Relaxed structures from a DFT study of Ti substituting for Si at the Σ3 (112)[1-10] symmetric tilt grain boundary in fluorite CoSi2

They can include metastable forms and reference structures, such as a clean host or a free molecule. Learned potentials proposed many of the starting structures, and made any amorphous part.

A slab (Co66Si131Ti), relaxed in r2SCAN with the first 27 atoms held:
198
Lattice="11.276 0 0 0 9.2068 0 0 0 36.63" pbc="T T F"
Si 0.942 2.056 15.955
Si 4.701 2.056 15.955
Si 8.459 2.056 15.955
Co 0.942 4.343 16.138
Co 4.701 4.343 16.138
Co 8.459 4.343 16.138
Si 0.942 6.712 16.061
Si 4.701 6.712 16.061
Si 8.459 6.712 16.061
Si 2.821 5.323 17.182
Si 6.58 5.323 17.182
Si 10.339 5.323 17.182
Co 2.821 7.716 17.198
Co 6.58 7.716 17.198
Co 10.339 7.716 17.198
Si 2.821 0.9 17.333
Si 6.58 0.9 17.333
Si 10.339 0.9 17.333
Si 0.942 2.677 18.299
Si 4.701 2.677 18.299
Si 8.459 2.677 18.299
Co 0.942 4.953 18.475
Co 4.701 4.953 18.475
Co 8.459 4.953 18.475
Si 0.942 7.269 18.515
Si 4.701 7.269 18.515
Si 8.459 7.269 18.515
Co 2.831 4.143 6.497
Co 6.589 4.143 6.496
Co 10.348 4.143 6.497
Si 2.828 6.378 6.549
Si 6.587 6.378 6.549
Si 10.345 6.378 6.549
Si 0.951 4.95 7.436
Si 4.709 4.95 7.436
Si 8.468 4.95 7.436
Co 0.949 7.263 7.413
Co 4.707 7.263 7.413
Co 8.466 7.263 7.413
Si 0.946 0.349 7.507
Si 4.704 0.349 7.507
Si 8.463 0.349 7.507
Co 2.826 1.197 8.455
Co 6.584 1.197 8.455
Co 10.343 1.197 8.455
Si 2.828 8.096 8.474
Si 6.587 8.096 8.474
Si 10.345 8.096 8.473
Si 2.823 3.447 8.588
Si 6.582 3.447 8.587
Si 10.34 3.447 8.588
Si 0.947 1.938 9.591
Si 4.705 1.938 9.591
Si 8.464 1.938 9.591
Co 0.946 4.245 9.637
Co 4.704 4.245 9.637
Co 8.463 4.245 9.636
Si 0.945 6.537 9.575
Si 4.704 6.537 9.575
Si 8.462 6.537 9.575
Si 2.824 0.434 10.635
Si 6.583 0.434 10.635
Si 10.341 0.434 10.635
Co 2.825 7.328 10.639
Co 6.583 7.328 10.639
Co 10.342 7.328 10.639
Si 2.826 5.025 10.681
Si 6.584 5.025 10.681
Si 10.343 5.025 10.681
Si 0.946 8.1 11.716
Si 4.704 8.1 11.716
Si 8.463 8.1 11.717
Co 0.945 1.181 11.766
Co 4.704 1.181 11.766
Co 8.462 1.181 11.766
Si 0.942 3.476 11.793
Si 4.7 3.476 11.793
Si 8.459 3.476 11.793
Si 2.821 6.553 12.813
Si 6.579 6.553 12.812
Si 10.338 6.553 12.812
Si 2.824 1.945 12.859
Si 6.582 1.945 12.859
Si 10.341 1.945 12.858
Co 2.822 4.246 12.864
Co 6.58 4.246 12.864
Co 10.339 4.246 12.864
Si 0.942 0.434 13.914
Si 4.7 0.434 13.914
Si 8.459 0.434 13.914
Si 0.943 5.036 13.927
Si 4.702 5.036 13.927
Si 8.46 5.036 13.927
Co 0.942 7.33 13.887
Co 4.7 7.329 13.887
Co 8.459 7.329 13.887
Si 2.822 8.108 14.909
Si 6.581 8.108 14.909
Si 10.339 8.108 14.909
Si 2.821 3.575 15.026
Si 6.58 3.575 15.026
Si 10.338 3.575 15.026
Co 2.822 1.182 15.096
Co 6.58 1.181 15.096
Co 10.339 1.181 15.097
Co 2.821 1.867 19.337
Co 6.578 1.868 19.339
Co 10.341 1.868 19.338
Si 2.822 8.74 19.43
Si 6.58 8.741 19.43
Si 10.339 8.74 19.43
Si 2.821 4.19 19.54
Si 6.58 4.191 19.542
Si 10.338 4.191 19.541
Si 0.945 1.147 20.538
Si 4.699 1.146 20.538
Si 8.459 1.146 20.525
Si 0.945 5.732 20.593
Si 4.7 5.732 20.594
Si 8.46 5.733 20.595
Co 0.942 8.069 20.584
Co 4.702 8.069 20.584
Co 8.459 8.068 20.586
Si 2.824 2.64 21.592
Si 6.574 2.642 21.596
Si 10.35 2.642 21.595
Co 2.822 4.955 21.673
Co 6.577 4.961 21.676
Co 10.343 4.961 21.675
Si 2.821 7.262 21.673
Si 6.579 7.268 21.682
Si 10.34 7.269 21.681
Co 0.954 1.898 22.707
Co 4.692 1.897 22.707
Co 8.462 1.9 22.68
Si 0.943 4.192 22.746
Si 4.699 4.191 22.747
Si 8.459 4.194 22.739
Si 0.943 8.804 22.752
Si 4.708 8.803 22.754
Si 8.462 8.809 22.757
Si 2.823 1.138 23.83
Si 6.586 1.143 23.796
Si 10.336 1.143 23.796
Si 2.826 5.723 23.835
Si 6.578 5.737 23.839
Si 10.35 5.736 23.837
Co 2.825 8.03 23.826
Co 10.339 8.042 23.849
Co 6.586 8.042 23.851
Si 0.959 2.646 24.898
Si 4.693 2.647 24.899
Si 8.464 2.674 24.86
Co 0.951 4.943 24.916
Co 4.701 4.943 24.918
Co 8.464 4.972 24.899
Si 0.938 7.251 24.922
Si 4.71 7.251 24.924
Si 8.463 7.27 24.933
Si 2.826 8.742 25.935
Co 6.606 1.901 25.975
Co 10.321 1.902 25.974
Si 2.825 4.152 25.993
Si 6.593 4.21 25.994
Si 10.334 4.21 25.994
Si 6.591 8.784 26.013
Si 10.337 8.785 26.011
Co 2.825 1.83 26.066
Si 0.847 1.154 27.044
Si 4.804 1.157 27.044
Si 8.464 1.17 27.067
Si 0.938 5.737 27.055
Si 4.716 5.738 27.057
Si 8.465 5.724 27.05
Co 0.967 8.056 27.095
Co 4.682 8.057 27.1
Co 8.464 8.034 27.151
Si 6.601 2.7 28.134
Si 10.33 2.7 28.133
Co 2.827 4.943 28.138
Co 6.592 4.996 28.163
Co 10.338 4.996 28.162
Si 2.82 7.08 28.16
Si 6.559 7.238 28.174
Si 10.368 7.238 28.173
Si 2.828 2.756 28.253
Ti 2.829 0.292 28.484
Si 0.91 4.146 29.114
Si 4.744 4.147 29.114
Si 8.465 4.184 29.14
Si 8.465 8.946 29.131
Co 0.919 1.887 29.208
Co 4.737 1.888 29.21
Co 8.466 1.919 29.302
Si 0.567 8.787 29.338
Si 5.096 8.791 29.339
Si 6.578 1.333 30.243
Si 10.355 1.329 30.239

A slab (Co66Si131Ti), relaxed in r2SCAN with the first 27 atoms held:
198
Lattice="11.276 0 0 0 9.2068 0 0 0 36.63" pbc="T T F"
Si 0.942 2.056 15.955
Si 4.701 2.056 15.955
Si 8.459 2.056 15.955
Co 0.942 4.343 16.138
Co 4.701 4.343 16.138
Co 8.459 4.343 16.138
Si 0.942 6.712 16.061
Si 4.701 6.712 16.061
Si 8.459 6.712 16.061
Si 2.821 5.323 17.182
Si 6.58 5.323 17.182
Si 10.339 5.323 17.182
Co 2.821 7.716 17.198
Co 6.58 7.716 17.198
Co 10.339 7.716 17.198
Si 2.821 0.9 17.333
Si 6.58 0.9 17.333
Si 10.339 0.9 17.333
Si 0.942 2.677 18.299
Si 4.701 2.677 18.299
Si 8.459 2.677 18.299
Co 0.942 4.953 18.475
Co 4.701 4.953 18.475
Co 8.459 4.953 18.475
Si 0.942 7.269 18.515
Si 4.701 7.269 18.515
Si 8.459 7.269 18.515
Co 2.831 4.139 6.496
Co 6.589 4.139 6.496
Co 10.348 4.139 6.496
Si 2.828 6.375 6.549
Si 6.587 6.375 6.549
Si 10.345 6.375 6.548
Si 0.951 4.947 7.435
Si 4.709 4.947 7.435
Si 8.468 4.947 7.435
Co 0.949 7.26 7.412
Co 4.707 7.26 7.412
Co 8.466 7.26 7.412
Si 0.945 0.346 7.507
Si 4.704 0.346 7.507
Si 8.463 0.346 7.507
Co 2.826 1.194 8.455
Co 6.584 1.194 8.455
Co 10.343 1.194 8.455
Si 2.828 8.093 8.473
Si 6.587 8.093 8.473
Si 10.345 8.093 8.473
Si 2.823 3.444 8.587
Si 6.581 3.444 8.587
Si 10.34 3.444 8.587
Si 0.947 1.935 9.59
Si 4.705 1.935 9.59
Si 8.464 1.935 9.59
Co 0.945 4.242 9.636
Co 4.704 4.242 9.636
Co 8.463 4.242 9.636
Si 0.945 6.535 9.575
Si 4.704 6.535 9.575
Si 8.462 6.535 9.575
Si 2.824 0.432 10.634
Si 6.583 0.432 10.634
Si 10.341 0.432 10.634
Co 2.825 7.326 10.638
Co 6.583 7.326 10.638
Co 10.342 7.326 10.638
Si 2.825 5.023 10.681
Si 6.584 5.023 10.68
Si 10.343 5.023 10.681
Si 0.946 8.098 11.716
Si 4.704 8.098 11.716
Si 8.463 8.098 11.716
Co 0.945 1.179 11.765
Co 4.703 1.179 11.765
Co 8.462 1.179 11.765
Si 0.942 3.474 11.793
Si 4.7 3.474 11.793
Si 8.459 3.474 11.793
Si 2.821 6.551 12.812
Si 6.579 6.551 12.812
Si 10.338 6.551 12.812
Si 2.824 1.943 12.858
Si 6.582 1.943 12.858
Si 10.341 1.943 12.858
Co 2.822 4.245 12.864
Co 6.58 4.245 12.864
Co 10.339 4.245 12.864
Si 0.942 0.433 13.914
Si 4.7 0.433 13.914
Si 8.459 0.433 13.914
Si 0.943 5.035 13.927
Si 4.702 5.035 13.927
Si 8.46 5.035 13.927
Co 0.942 7.328 13.887
Co 4.701 7.328 13.887
Co 8.459 7.328 13.887
Si 2.822 8.107 14.909
Si 6.581 8.107 14.909
Si 10.339 8.107 14.909
Si 2.821 3.574 15.026
Si 6.58 3.574 15.025
Si 10.338 3.574 15.026
Co 2.822 1.181 15.097
Co 6.58 1.181 15.096
Co 10.339 1.181 15.097
Co 2.821 1.872 19.338
Co 6.58 1.868 19.338
Co 10.339 1.868 19.337
Si 2.821 8.742 19.428
Si 6.578 8.74 19.43
Si 10.34 8.74 19.43
Si 2.821 4.197 19.548
Si 6.579 4.191 19.541
Si 10.338 4.191 19.541
Si 0.943 1.149 20.532
Si 4.699 1.148 20.532
Si 8.459 1.146 20.529
Si 0.945 5.736 20.593
Si 4.697 5.736 20.593
Si 8.459 5.732 20.592
Co 0.945 8.072 20.587
Co 4.696 8.072 20.587
Co 8.459 8.068 20.584
Si 2.821 2.65 21.595
Si 6.58 2.644 21.592
Si 10.339 2.645 21.592
Co 2.821 4.972 21.685
Co 6.576 4.962 21.674
Co 10.34 4.963 21.673
Si 2.82 7.278 21.697
Si 6.576 7.267 21.673
Si 10.341 7.267 21.674
Co 0.943 1.905 22.69
Co 4.699 1.904 22.69
Co 8.459 1.898 22.691
Si 0.941 4.195 22.749
Si 4.698 4.196 22.75
Si 8.458 4.189 22.733
Si 8.46 8.811 22.748
Si 0.947 8.81 22.759
Si 4.695 8.809 22.758
Si 2.819 1.143 23.799
Si 6.574 1.143 23.799
Si 10.343 1.142 23.799
Si 6.578 5.735 23.837
Si 10.344 5.735 23.837
Co 6.579 8.046 23.831
Co 10.339 8.046 23.834
Si 2.823 5.742 23.853
Co 2.82 8.051 23.875
Si 0.943 2.658 24.883
Si 4.702 2.659 24.883
Si 8.461 2.652 24.879
Co 8.461 4.944 24.892
Co 0.942 4.961 24.916
Co 4.704 4.961 24.917
Si 8.458 7.244 24.881
Si 0.933 7.262 24.932
Si 4.707 7.263 24.93
Co 2.822 1.875 25.976
Co 6.578 1.888 25.987
Co 10.342 1.887 25.987
Si 2.822 4.191 25.997
Si 6.582 4.198 26
Si 10.338 4.197 26
Si 6.576 8.792 25.997
Si 10.345 8.791 25.999
Si 2.821 8.76 26.078
Si 8.463 5.703 27.034
Co 8.458 8.012 27.041
Si 0.941 1.115 27.066
Si 4.702 1.116 27.065
Si 8.459 1.126 27.052
Si 0.962 5.714 27.091
Si 4.688 5.715 27.091
Co 0.923 8.003 27.133
Co 4.718 8.005 27.13
Si 2.825 2.633 28.126
Si 6.594 2.662 28.147
Si 10.332 2.662 28.147
Si 6.61 7.191 28.146
Co 2.825 4.917 28.185
Co 6.616 4.955 28.169
Co 10.31 4.955 28.169
Si 10.302 7.191 28.15
Ti 2.825 7.266 28.506
Si 8.463 4.087 29.138
Si 0.933 4.171 29.138
Si 4.717 4.172 29.139
Si 8.47 8.798 29.116
Co 0.964 1.896 29.236
Co 4.687 1.897 29.234
Si 0.815 8.834 29.224
Si 4.837 8.834 29.225
Co 8.464 1.794 29.271
Si 2.827 0.84 29.989
Si 6.553 1.129 30.163
Si 10.375 1.129 30.164

A slab (Co66Si131Ti), relaxed in r2SCAN with the first 27 atoms held:
198
Lattice="11.276 0 0 0 9.2068 0 0 0 36.63" pbc="T T F"
Si 0.942 2.056 15.955
Si 4.701 2.056 15.955
Si 8.459 2.056 15.955
Co 0.942 4.343 16.138
Co 4.701 4.343 16.138
Co 8.459 4.343 16.138
Si 0.942 6.712 16.061
Si 4.701 6.712 16.061
Si 8.459 6.712 16.061
Si 2.821 5.323 17.182
Si 6.58 5.323 17.182
Si 10.339 5.323 17.182
Co 2.821 7.716 17.198
Co 6.58 7.716 17.198
Co 10.339 7.716 17.198
Si 2.821 0.9 17.333
Si 6.58 0.9 17.333
Si 10.339 0.9 17.333
Si 0.942 2.677 18.299
Si 4.701 2.677 18.299
Si 8.459 2.677 18.299
Co 0.942 4.953 18.475
Co 4.701 4.953 18.475
Co 8.459 4.953 18.475
Si 0.942 7.269 18.515
Si 4.701 7.269 18.515
Si 8.459 7.269 18.515
Co 2.831 4.142 6.496
Co 6.59 4.142 6.496
Co 10.348 4.142 6.496
Si 2.828 6.377 6.548
Si 6.587 6.377 6.548
Si 10.345 6.377 6.548
Si 0.951 4.949 7.436
Si 4.709 4.949 7.436
Si 8.468 4.949 7.436
Co 0.949 7.262 7.412
Co 4.707 7.262 7.412
Co 8.466 7.262 7.412
Si 0.946 0.348 7.507
Si 4.704 0.348 7.507
Si 8.463 0.348 7.507
Co 2.826 1.195 8.455
Co 6.585 1.195 8.455
Co 10.343 1.195 8.455
Si 2.828 8.095 8.473
Si 6.587 8.095 8.473
Si 10.345 8.095 8.473
Si 2.823 3.446 8.587
Si 6.582 3.446 8.587
Si 10.34 3.446 8.587
Si 0.947 1.936 9.59
Si 4.705 1.936 9.59
Si 8.464 1.936 9.59
Co 0.946 4.244 9.636
Co 4.704 4.244 9.636
Co 8.463 4.244 9.636
Si 0.945 6.536 9.575
Si 4.704 6.536 9.575
Si 8.462 6.536 9.575
Si 2.824 0.433 10.634
Si 6.583 0.433 10.634
Si 10.341 0.433 10.634
Co 2.825 7.327 10.638
Co 6.584 7.327 10.638
Co 10.342 7.327 10.638
Si 2.826 5.024 10.681
Si 6.584 5.024 10.681
Si 10.343 5.024 10.681
Si 0.946 8.099 11.716
Si 4.704 8.099 11.716
Si 8.463 8.099 11.716
Co 0.945 1.18 11.765
Co 4.704 1.18 11.765
Co 8.462 1.18 11.765
Si 0.942 3.475 11.793
Si 4.7 3.475 11.793
Si 8.459 3.475 11.793
Si 2.821 6.552 12.812
Si 6.579 6.552 12.812
Si 10.338 6.552 12.812
Si 2.824 1.944 12.858
Si 6.582 1.944 12.858
Si 10.341 1.944 12.859
Co 2.822 4.245 12.864
Co 6.581 4.245 12.864
Co 10.339 4.245 12.864
Si 0.942 0.433 13.914
Si 4.7 0.433 13.914
Si 8.459 0.433 13.914
Si 0.943 5.035 13.927
Si 4.702 5.035 13.927
Si 8.46 5.035 13.927
Co 0.942 7.329 13.887
Co 4.701 7.329 13.887
Co 8.459 7.329 13.887
Si 2.822 8.108 14.909
Si 6.581 8.108 14.909
Si 10.339 8.108 14.909
Si 2.821 3.575 15.026
Si 6.58 3.575 15.026
Si 10.338 3.575 15.026
Co 2.822 1.181 15.096
Co 6.58 1.181 15.096
Co 10.339 1.181 15.096
Co 2.821 1.869 19.336
Co 6.58 1.868 19.337
Co 10.339 1.87 19.336
Si 2.82 8.741 19.43
Si 6.581 8.74 19.43
Si 10.34 8.741 19.431
Si 2.821 4.192 19.543
Si 6.58 4.191 19.542
Si 10.339 4.192 19.543
Si 0.942 1.148 20.531
Si 4.699 1.146 20.528
Si 8.46 1.147 20.529
Si 0.943 5.733 20.595
Si 4.7 5.731 20.593
Si 8.46 5.732 20.594
Co 0.942 8.07 20.588
Co 4.699 8.068 20.584
Co 8.461 8.069 20.585
Si 2.821 2.643 21.592
Si 6.582 2.642 21.593
Si 10.343 2.644 21.593
Co 2.819 4.962 21.677
Co 6.579 4.958 21.677
Co 10.341 4.963 21.678
Si 2.82 7.267 21.682
Si 6.579 7.263 21.668
Si 10.339 7.268 21.684
Co 0.943 1.898 22.695
Co 4.697 1.898 22.687
Co 8.465 1.9 22.689
Si 4.697 4.192 22.748
Si 8.46 4.193 22.748
Si 0.941 4.191 22.752
Si 0.944 8.806 22.76
Si 4.696 8.806 22.753
Si 8.469 8.808 22.754
Si 2.819 1.139 23.807
Si 6.58 1.138 23.788
Si 10.341 1.14 23.807
Si 2.82 5.731 23.844
Si 6.584 5.729 23.842
Si 10.348 5.733 23.845
Co 2.817 8.04 23.848
Co 6.582 8.038 23.821
Co 10.346 8.041 23.85
Si 0.946 2.65 24.892
Si 4.695 2.652 24.876
Si 8.474 2.653 24.878
Co 0.946 4.949 24.922
Co 4.698 4.948 24.917
Co 8.47 4.95 24.917
Si 4.706 7.249 24.891
Si 0.944 7.257 24.943
Si 8.456 7.251 24.894
Co 2.814 1.879 25.997
Co 6.584 1.897 25.963
Co 10.353 1.88 25.998
Si 2.825 4.186 26.012
Si 6.583 4.204 26.003
Si 10.342 4.187 26.012
Si 2.803 8.784 26.015
Si 6.583 8.802 25.98
Si 10.363 8.785 26.017
Si 4.709 1.137 27.044
Si 8.456 1.139 27.046
Si 0.945 1.087 27.118
Si 0.947 5.695 27.072
Si 4.703 5.718 27.061
Si 8.467 5.718 27.063
Co 4.717 8.021 27.06
Co 8.446 8.023 27.065
Co 0.944 8.008 27.194
Si 6.586 2.678 28.12
Si 2.865 7.216 28.143
Si 10.299 7.216 28.142
Si 2.815 2.658 28.159
Si 10.358 2.66 28.16
Co 2.831 4.966 28.192
Co 6.585 4.992 28.184
Co 10.341 4.967 28.191
Si 6.58 7.229 28.174
Si 0.947 4.099 29.132
Si 4.722 4.125 29.129
Si 8.449 4.128 29.129
Si 4.718 8.842 29.112
Si 8.465 8.847 29.114
Co 4.709 1.863 29.242
Co 8.465 1.868 29.245
Co 0.95 1.804 29.256
Ti 0.944 8.606 29.497
Si 2.86 1.077 30.131
Si 6.588 1.138 30.122
Si 10.315 1.089 30.136

A slab (Co66Si131Ti), relaxed in r2SCAN with the first 27 atoms held:
198
Lattice="11.276 0 0 0 9.2068 0 0 0 36.63" pbc="T T F"
Si 0.942 2.056 15.955
Si 4.701 2.056 15.955
Si 8.459 2.056 15.955
Co 0.942 4.343 16.138
Co 4.701 4.343 16.138
Co 8.459 4.343 16.138
Si 0.942 6.712 16.061
Si 4.701 6.712 16.061
Si 8.459 6.712 16.061
Si 2.821 5.323 17.182
Si 6.58 5.323 17.182
Si 10.339 5.323 17.182
Co 2.821 7.716 17.198
Co 6.58 7.716 17.198
Co 10.339 7.716 17.198
Si 2.821 0.9 17.333
Si 6.58 0.9 17.333
Si 10.339 0.9 17.333
Si 0.942 2.677 18.299
Si 4.701 2.677 18.299
Si 8.459 2.677 18.299
Co 0.942 4.953 18.475
Co 4.701 4.953 18.475
Co 8.459 4.953 18.475
Si 0.942 7.269 18.515
Si 4.701 7.269 18.515
Si 8.459 7.269 18.515
Co 2.831 4.141 6.496
Co 6.59 4.141 6.496
Co 10.348 4.141 6.496
Si 2.828 6.377 6.549
Si 6.587 6.377 6.549
Si 10.346 6.377 6.549
Si 0.951 4.949 7.436
Si 4.71 4.949 7.436
Si 8.468 4.949 7.436
Co 0.949 7.262 7.412
Co 4.708 7.262 7.412
Co 8.466 7.262 7.412
Si 0.946 0.348 7.507
Si 4.705 0.348 7.507
Si 8.463 0.348 7.507
Co 2.826 1.196 8.455
Co 6.585 1.196 8.455
Co 10.343 1.196 8.455
Si 2.828 8.095 8.473
Si 6.587 8.095 8.473
Si 10.346 8.095 8.473
Si 2.823 3.446 8.588
Si 6.582 3.446 8.588
Si 10.34 3.446 8.588
Si 0.947 1.936 9.591
Si 4.705 1.936 9.591
Si 8.464 1.936 9.591
Co 0.946 4.244 9.636
Co 4.704 4.244 9.636
Co 8.463 4.244 9.637
Si 0.945 6.536 9.575
Si 4.704 6.536 9.575
Si 8.463 6.536 9.575
Si 2.824 0.433 10.634
Si 6.583 0.433 10.634
Si 10.342 0.433 10.634
Co 2.825 7.327 10.638
Co 6.584 7.327 10.638
Co 10.342 7.327 10.638
Si 2.826 5.024 10.681
Si 6.584 5.025 10.681
Si 10.343 5.024 10.681
Si 0.946 8.099 11.716
Si 4.705 8.099 11.716
Si 8.463 8.099 11.716
Co 0.945 1.18 11.765
Co 4.704 1.18 11.765
Co 8.462 1.18 11.765
Si 0.942 3.475 11.793
Si 4.7 3.475 11.793
Si 8.459 3.475 11.793
Si 2.821 6.552 12.812
Si 6.579 6.552 12.812
Si 10.338 6.552 12.812
Si 2.824 1.944 12.858
Si 6.583 1.944 12.858
Si 10.341 1.944 12.858
Co 2.822 4.245 12.864
Co 6.581 4.245 12.864
Co 10.339 4.245 12.864
Si 0.942 0.433 13.914
Si 4.7 0.433 13.914
Si 8.459 0.433 13.914
Si 0.943 5.035 13.927
Si 4.702 5.035 13.927
Si 8.46 5.035 13.927
Co 0.942 7.329 13.887
Co 4.701 7.329 13.887
Co 8.459 7.329 13.887
Si 2.822 8.108 14.909
Si 6.581 8.108 14.909
Si 10.339 8.108 14.909
Si 2.821 3.575 15.026
Si 6.58 3.574 15.026
Si 10.338 3.574 15.026
Co 2.822 1.181 15.097
Co 6.58 1.181 15.096
Co 10.339 1.181 15.096
Co 2.821 1.869 19.335
Co 6.581 1.869 19.336
Co 10.338 1.869 19.336
Si 2.821 8.74 19.43
Si 6.58 8.741 19.431
Si 10.339 8.74 19.431
Si 2.821 4.192 19.541
Si 6.58 4.192 19.542
Si 10.338 4.192 19.541
Si 0.941 1.145 20.526
Si 4.701 1.145 20.526
Si 8.459 1.146 20.529
Si 0.943 5.732 20.595
Si 4.701 5.732 20.595
Si 8.46 5.734 20.593
Co 0.943 8.069 20.586
Co 4.699 8.069 20.586
Co 8.459 8.07 20.587
Si 2.823 2.641 21.592
Si 6.582 2.644 21.592
Si 10.34 2.643 21.592
Co 2.821 4.958 21.677
Co 6.581 4.963 21.675
Co 10.338 4.963 21.675
Si 2.821 7.264 21.683
Si 6.579 7.269 21.681
Si 10.339 7.269 21.681
Co 0.944 1.894 22.682
Co 4.701 1.895 22.682
Co 8.46 1.896 22.688
Si 0.94 4.188 22.744
Si 4.701 4.189 22.744
Si 8.458 4.188 22.742
Si 0.946 8.804 22.759
Si 4.699 8.804 22.759
Si 8.462 8.806 22.759
Si 2.822 1.133 23.795
Si 6.579 1.144 23.8
Si 10.339 1.144 23.801
Si 2.825 5.723 23.847
Si 6.584 5.734 23.84
Si 10.341 5.734 23.841
Co 6.578 8.044 23.847
Co 10.343 8.043 23.847
Co 2.822 8.031 23.851
Si 0.951 2.651 24.877
Si 4.698 2.651 24.877
Si 8.462 2.654 24.882
Co 0.94 4.95 24.909
Co 8.463 4.949 24.903
Co 4.71 4.95 24.908
Si 0.942 7.251 24.922
Si 4.703 7.252 24.922
Si 8.46 7.254 24.912
Co 2.824 1.865 25.98
Co 6.58 1.89 25.986
Co 10.343 1.89 25.986
Si 2.824 4.185 26.012
Si 6.585 4.196 26.013
Si 10.339 4.196 26.013
Si 2.823 8.775 26.017
Si 6.58 8.797 26.009
Si 10.341 8.797 26.009
Si 8.464 5.721 27.048
Si 0.94 1.135 27.067
Si 4.706 1.134 27.068
Si 8.461 1.138 27.054
Si 0.949 5.696 27.066
Si 4.705 5.694 27.065
Co 0.926 8.005 27.12
Co 4.715 8.003 27.122
Co 8.459 8.03 27.088
Si 6.575 2.679 28.153
Si 10.354 2.679 28.153
Co 2.827 5.021 28.194
Co 6.602 4.994 28.189
Co 10.328 4.995 28.189
Si 6.607 7.226 28.172
Si 10.31 7.227 28.17
Si 2.818 7.256 28.171
Ti 2.826 2.692 28.283
Si 8.465 4.143 29.133
Co 8.465 1.901 29.213
Si 0.883 4.184 29.171
Si 4.769 4.184 29.17
Si 0.923 8.845 29.166
Si 4.735 8.846 29.166
Si 8.465 8.844 29.177
Co 0.919 1.845 29.303
Co 4.735 1.847 29.302
Si 6.64 1.041 30.14
Si 10.29 1.042 30.139
Si 2.829 0.864 30.164
